First-principles data

| Formula | Symmetry | Case | Functional | Average volume per atom [A^3/atom] |
|---|---|---|---|---|
| WMo | Cmmm | -3.6% biaxial strain in the (001) plane | WC | 15.1 |
| monoclinic HfTiO4 (hafnium titanate) | P2_1, #4 | - | PET-OMat-S (machine-learned potential) | 10.8 |